DFT results

| crystal | symmetry | system | functional | remark | result |
|---|---|---|---|---|---|
| H-terminated Si0.5Ge0.5(100)-(2×1) (one H per dimer atom) | - | surface Si atom (bonded to H, Si and Ge, and to Cl of the adsorbate; level with the adsorbate-free surface's top heavy atom) beside reacted Cl2 (split into Cl (on Ge) and Cl (on Si)), adsorbed at an areal density of 0.82/nm² | r2SCAN ΔSCF on r2SCAN+rVV10 geometries | one random arrangement of the alloy; other products may be lower | Si 2p3/2 binding energy (referenced to the vacuum level of the adsorbate-free surface, calibrated to one measured line) 104.91 eV; ΔBE(Si 2p3/2) vs. the substrate peak 0.95 eV; initial-state term of ΔEB(Si 2p3/2) relative to the substrate line 0.44 eV; final-state contribution to the Si 2p3/2 core-level shift relative to the substrate peak 0.51 eV |
| amorphous InGaZnO4 with a low mass density of 5.53 g cm⁻³ | - | Ga atom (bonded to 4 O; 3.83 Å from the defect) at an O vacancy (charge 0; the missing O was bonded to 1 Ga and 2 Zn; nearest metals Zn at 1.7 Å, Ga at 1.9 Å, Zn at 2.5 Å, Zn at 3.3 Å and Ga at 3.8 Å) | HSE06 on r2SCAN geometries | such values missed their lab check; a learned potential made the glass; it may ionize in a larger cell | ⁷¹Ga quadrupolar coupling constant C_Q -9.8 MHz |
| BaPdSi | P213 | r2SCAN structure | LAK + Boltzmann transport with a constant mean free path | the same calculation in r2SCAN missed its lab check | ordinary low-field Hall coefficient RH at 295 K (negative for electrons) 15.1 ×10⁻¹⁰ m³/C |
| gas-phase dissociative electron attachment e⁻ + AcOtBu → CH3C(O)OC(CH3)2 + CH3⁻ | - | parent molecule: tert-butyl acetate | ωB97M-V//ωB97X-D3(BJ) | not checked against measurements | 0 K thermochemical threshold energy 3.69 eV |